Relaxed structures from a DFT study of In on Ga's site next to a vacancy of N in GaN (P63mc)

They can include metastable forms, forms that only their symmetry keeps from distorting, and reference structures, such as a clean host or a free molecule. Many lattices were held, and may come from another functional. Learned potentials proposed many of the starting structures, and made any amorphous part.

A supercell with the defect (77 Ga, 1 In and 77 N atoms, charge +3), relaxed in r2SCAN:
155
Lattice="11.1438 -2.7574 5.1846 -1.592 -8.2721 10.3692 6.3679 -5.5148 -10.3692" pbc="T T T"
N 7.961 -6.438 -8.403
Ga 6.333 -7.36 -7.746
N 9.546 -7.353 -5.815
N 12.704 -7.367 -5.832
N 6.368 -7.346 -5.817
N 4.776 -4.603 -5.795
Ga 6.378 -9.184 -5.197
Ga 9.561 -9.189 -5.182
Ga 4.772 -6.44 -5.167
Ga 7.96 -6.438 -5.166
Ga 11.132 -6.438 -5.17
N 6.382 -9.178 -3.25
N 9.554 -9.19 -3.229
N 12.734 -9.191 -3.234
N 15.913 -9.194 -3.231
N 4.775 -6.436 -3.224
N 7.963 -6.43 -3.226
N 11.146 -6.437 -3.228
N 3.18 -3.676 -3.222
N 6.37 -3.675 -3.231
Ga 7.961 -10.084 -2.613
Ga 11.147 -10.106 -2.595
Ga 14.312 -10.116 -2.59
Ga 4.776 -10.047 -2.646
Ga 12.733 -7.357 -2.591
Ga 6.373 -7.338 -2.594
Ga 9.552 -7.347 -2.595
Ga 4.782 -4.596 -2.602
Ga 7.958 -4.592 -2.591
Ga 15.887 -7.381 -2.539
N 4.805 -9.955 -0.709
N 7.951 -10.093 -0.649
N 11.143 -10.109 -0.638
N 14.326 -10.103 -0.642
N 12.74 -7.35 -0.64
N 3.178 -7.318 -0.643
N 6.385 -7.322 -0.644
N 9.552 -7.338 -0.642
N 4.79 -4.593 -0.649
N 7.961 -4.585 -0.644
N 11.14 -4.604 -0.646
N 3.194 -1.833 -0.647
In 4.616 -11.859 0.04
Ga 11.206 -11.936 0.007
Ga 14.326 -11.933 -0.01
Ga 12.743 -9.182 0.002
Ga 6.388 -9.123 0.021
Ga 9.593 -9.141 0.008
Ga 4.786 -6.427 -0.002
Ga 7.967 -6.41 0.002
Ga 11.151 -6.437 -0.002
Ga 14.328 -6.443 0.012
Ga 3.211 -3.73 0.002
Ga 6.376 -3.674 0.001
Ga 9.55 -3.685 -0.018
Ga 8.286 -11.757 0.134
Ga 1.587 -1.29 0.128
N 14.313 -11.934 1.939
N 3.197 -9.199 1.945
N 4.777 -6.435 1.947
N 3.186 -3.672 1.946
N 6.364 -3.679 1.95
N 9.546 -3.695 1.933
N 9.547 -14.702 1.961
N 7.97 -11.946 1.973
N 11.143 -11.947 1.954
N 6.37 -9.191 1.96
N 9.548 -9.197 1.953
N 12.727 -9.187 1.953
N 1.589 -6.434 1.967
N 7.96 -6.439 1.951
N 11.143 -6.438 1.954
N 4.795 -11.962 2.096
Ga 6.394 -12.88 2.641
Ga 9.589 -12.885 2.634
Ga 12.739 -12.867 2.592
Ga 4.784 -10.074 2.646
Ga 7.955 -10.074 2.635
Ga 11.145 -10.107 2.602
Ga 14.319 -10.095 2.588
Ga 3.191 -7.353 2.584
Ga 9.546 -7.352 2.589
Ga 12.733 -7.355 2.593
Ga 6.369 -7.341 2.598
Ga 1.594 -4.59 2.584
Ga 4.778 -4.602 2.593
Ga 7.947 -4.606 2.587
Ga 11.12 -4.608 2.569
Ga 3.215 -1.854 2.625
Ga 6.364 -1.85 2.588
N 14.203 -15.725 4.472
N 12.746 -12.873 4.548
N 1.609 -10.123 4.542
N 3.196 -7.361 4.539
N 6.361 -7.368 4.546
N 9.536 -7.367 4.543
N 1.599 -4.581 4.535
N 4.769 -4.603 4.542
N 7.936 -4.627 4.538
N 11.122 -4.593 4.533
N 6.387 -12.876 4.564
N 9.561 -12.868 4.565
N 4.778 -10.109 4.574
N 7.96 -10.115 4.565
N 11.144 -10.111 4.553
N 12.732 -7.342 4.551
Ga 1.637 -6.408 5.125
Ga 12.663 -14.713 5.184
Ga 4.783 -11.955 5.192
Ga 7.968 -11.951 5.208
Ga 11.15 -11.943 5.202
Ga 14.299 -11.887 5.181
Ga 3.187 -9.192 5.193
Ga 6.368 -9.193 5.207
Ga 9.553 -9.203 5.202
Ga 12.725 -9.185 5.194
Ga 7.94 -6.453 5.187
Ga 11.113 -6.49 5.189
Ga 4.784 -6.436 5.183
Ga 6.356 -3.691 5.184
Ga 9.496 -3.726 5.2
N 12.745 -14.714 7.13
N 7.963 -11.948 7.148
N 3.179 -9.187 7.147
N 6.366 -9.192 7.149
N 1.612 -6.417 7.134
N 4.776 -6.431 7.138
N 7.958 -6.435 7.136
N 11.143 -6.425 7.133
N 11.153 -11.949 7.157
N 9.556 -9.192 7.157
Ga -0.004 -7.35 7.294
Ga 9.549 -12.873 7.769
Ga 12.749 -12.876 7.771
Ga 1.606 -10.119 7.763
Ga 4.777 -10.115 7.776
Ga 7.954 -10.112 7.774
Ga 11.144 -10.111 7.788
Ga 3.204 -7.356 7.76
Ga 6.37 -7.354 7.77
Ga 9.546 -7.347 7.77
N 4.762 -10.106 9.729
N 7.946 -10.112 9.732
N 3.192 -7.361 9.723
N 6.378 -7.355 9.72
N 9.554 -7.335 9.727
N 11.143 -10.107 9.788
Ga 11.149 -11.999 10.306
Ga 9.507 -9.164 10.312
Ga 3.197 -9.197 10.393
Ga 6.353 -9.189 10.357
N 11.14 -11.973 12.318
N 6.348 -9.183 12.306
N 9.518 -9.17 12.343
Ga 7.906 -10.14 12.904
